We ran DFT-PBE on Ga$_4$Al$_3$InSb$_8$ in P3m1, #156 and found that its enthalpy of mixing ΔH$_{mix}$ from the P3m1 end members GaAlSb$_2$ and GaInSb$_2$ is 0.414 meV/atom.